## BiMnO2(OH) (space group Cc, No. 9)
BEEF-vdW results
formation energy: -1.22 eV per atom

## KMgZr2F11 (space group P1, No. 1)
r2SCAN results
volume: 13.9 Å³ per atom

## V2SiO7 (space group C2, No. 5)
PBE results
formation energy: -2.40 eV per atom

## V2Be3B (space group P63/mmc), compare: mixture
BEEF-vdW results
formation energy in BEEF-vdW: -0.316 eV per atom
spread of the formation energy over BEEF-vdW's ensemble: 0.042 eV per atom
spread of the energy above the mixture of its competing phases: 11 meV per atom
share of the ensemble in which it lies below the mixture of its competing phases: 0.0 %

## PbPtBr6 (space group R-3, No. 148)
HSE06 results
computed band gap: 1.77 eV

## Ba2AuAs (space group Fm-3m, No. 225)
r²SCAN+rVV10 results
density: 7.31 g/cm³
cohesive energy: 3.97 eV/atom

## Ca2MnPCl3 (space group P3m1)
r2SCAN results
density: 2.52 g/cm³
cohesive energy: 4.19 eV/atom

## TaCrP (space group Pnma, No. 62), double counting: fixed, kelvin: 600
PBEsol+DMFT at 600 K with a fixed double counting results
magnetic ions' share of the states at the poorer edge of the gap by DMFT, taken as 0 if there is no gap or a wide band sets it: 0.0 %

## Ag2BeSiO4 (space group I-4, No. 82)
PBEsol results
density: 5.99 g/cm³

## CaCdSi2O4(OH)4 (space group P1, No. 1)
r²SCAN+rVV10 results
volume: 9.5 Å³ per atom

## LiMoO2 (space group C2/m, No. 12)
r2SCAN results
magnetic moment: 0.00 μB per atom

## RbAgCl3 (space group I4/mmm, No. 139)
r²SCAN+D3 results
density: 3.84 g/cm³
energy above competing phases: -30 meV/atom
states at Fermi level: 0.21 per eV per atom

## CsP5 (space group Imm2), no spin
r²SCAN+rVV10 results
density: 2.46 g/cm³
cohesive energy: 3.32 eV/atom

## Li2WO4 (space group C2/c)
r2SCAN results
density: 4.42 g/cm³
energy above competing phases: 43 meV/atom
cohesive energy: 5.59 eV/atom

## rock-salt AgCl (space group Fm-3m)
AFQMC on cohesion (with the RPA's size correction) results
cohesive energy by AFQMC: 2.79 eV per atom
share of the cohesive energy that comes from correlation: 39 %
observed: cohesive energy = 127 kcal/mol (six-coordinate structure)

## Sr2Fe2O5 (space group C2/c)
r²SCAN+rVV10 results
density: 5.24 g/cm³
energy above competing phases: 27 meV/atom
cohesive energy: 5.53 eV/atom